Calculated properties

With HSE06-D3(BJ)//r2SCAN+rVV10, we obtain for the reaction [C3H7O]* + HfCp(NMe2)3 → NMe2* + [C3H7O]Hf(C5H5)(NMe2)2 (HfCp(NMe2)3 = (cyclopentadienyl)tris(dimethylamido)hafnium) at a full inhibitor layer of isopropanol (bound by iPrOH + OH* → C3H7O* + H2O; 5.0 per nm²) on amorphous HfO2 with 6.7 OH per nm² (1.19 nm² cell) (remark: not checked against measurements; from a constrained structure, not a true saddle; one patch of a glass that a learned potential made) an energy of the transition state with respect to the separated reactants of 4.29 eV and an energy barrier with respect to the adsorbed state of 5.10 eV. With HSE06 on r2SCAN geometries, we obtain for an In atom (bonded to 5 O and 1 H; to 6 O without the defect; 2.20 Å from the defect) at an O vacancy holding one H (charge +1; as H on metal; the missing O was bonded to 3 In; nearest metals In at 2.1 Å, In at 2.3 Å, In at 3.1 Å, In at 3.7 Å and In at 3.9 Å) in amorphous-phase In₂O₃ (remark: such values missed their lab check, which had only other elements; a learned potential made the glass; includes a lasting rearrangement of the glass; the sign means little, as η is near 1) an indium-115 quadrupolar coupling C_Q of -178 MHz. With rev-vdW-DF2, we obtain for the reaction Zn(C2H5)* → Zn* + C2H5* on Ni(111) (remark: this method puts whole depositions too far uphill) a reaction energy E_rxn, non-interacting separate adsorbates of 0.03 eV. Calculations on MoOCl4 adsorbed on a full inhibitor layer of ethanol (bound by EtOH → C2H5O* + ½ H2; 6.7 per nm²), less one molecule per cell, on W(110) (clean surface) (1.48 nm² cell) with r2SCAN+rVV10 (remark: not checked against measurements; the inhibitors move aside, over an unknown barrier; the reference layer relaxed to a lower form) yield a molecular adsorption energy (negative if bound) of -4.75 eV. With r2SCAN meta-GGA, we obtain for Ge on Ga's site next to a vacancy of N in wurtzite GaN (space group P63mc) (in its lowest form at each charge) (remark: not checked against measurements) a lowest principal value of the force dipole tensor at defect charge q = 0 (positive when it dilates the crystal) of -8.6 eV, a second-largest principal component of the elastic dipole tensor for charge state 0 (positive if the defect expands the lattice) of -8.6 eV and a highest principal component of the elastic dipole tensor, P_max (charge state 0, positive for expansion of the host) of 14.0 eV. Calculations on a surface O atom (bonded to Ga, and to Si of the adsorbate; 0.5 Å above the adsorbate-free surface's top heavy atom) beside reacted SiH2Cl2 (split into ClH2Si (on O and Zn) and Cl (on Ga)) on clean a-InGaZnO₄ slab (coverage 0.86 per nm²) with r2SCAN+rVV10 (remark: one small patch, and a learned potential made the glass; other products may be lower) yield a length of the O–Ga bond of 1.81 Å and a distance from surface O to the bonded Si atom of the adsorbate of 1.59 Å. With r2SCAN meta-GGA, we obtain for N on O's site in amorphous In-Ga oxide (In:Ga = 1:2) (at an O site originally bonded to Ga at 1.84 Å, In at 2.11 Å, In at 2.19 Å) (remark: a learned potential made the glass; not checked against measurements, and a related check on crystals missed; a single hole may be bound too weakly; one site in one model; includes a lasting rearrangement of the glass) a donor level (1+/0) below E_c of 0.81 eV and a donor level (1+/0) above E_v of 1.18 eV. Calculations on the reaction O-H* + HfCp2Me2 → O-Hf(C5H5)2Me* + CH4 (HfCp2Me2 = bis(cyclopentadienyl)dimethylhafnium) on Cu₂O(100) slab with 5.6 bridge-bonded OH per nm² (native Cu oxide model) (1.43 nm² cell, gas at 10 Pa) with transition-state theory on optB88-vdW//r2SCAN+rVV10 (remark: r2SCAN+rVV10 missed its lab check on sticking probabilities) yield an activation energy for reaction out of the adsorbed state from the Arrhenius equation at 250 °C of 0.41 eV, a log10(k/s⁻¹) from the adsorbed state at 250 °C of 7.1, a log10 of the rate constant of the reverse reaction in s⁻¹ at 250 °C of -9.8 and a lg of the reactive collision probability at the surface at 250 °C of -1.8. Calculations on the C interstitial in rhombohedral Bi₂Te₃ (space group R3̄m) with DD-RSH-CAM yield a distance between C and its nearest neighbor Te in the +4 charge state of 2.20 Å, a distance between C and its nearest neighbor Te in the +2 charge state of 2.22 Å and a distance between C and its nearest neighbor Te in the -2 charge state of 2.11 Å. Calculations on the gas-phase ion-pair formation e⁻ + GeMe(CF3) → Ge(CF3)⁺ (rearranged) + CH3⁻ + e⁻ with r2SCAN-D4//ωB97X-D3(BJ) (remark: not checked against measurements) yield a minimum energy thermochemically required for the reaction at 0 K of 10.13 eV. With r2SCAN+rVV10, we obtain for an F atom (in F5Mo; bonded to Mo; 4.0 Å above the adsorbate-free surface's top heavy atom) of reacted MoF6 (split into F5H2MoN (with NH2 from the slab, with no bond to the surface) and F (on Si)) on Si₃N₄(0001) (β phase, NH₂: 6.0 nm⁻², NH: 6.0 nm⁻²) (coverage 0.67 per nm²) (remark: other products may be lower) a length of the F–Mo bond of 1.87 Å. With ωB97M-V//r2SCAN+rVV10, we obtain for HF adsorbed on amorphous SiO₂ (F: 4.1 nm⁻²) (coverage 0.69 per nm², intact) (remark: not checked against measurements; one small patch, and a learned potential made the glass; the surface is metastable, as it has a lower form) an adsorption energy E_ads (negative = exothermic) of -0.36 eV.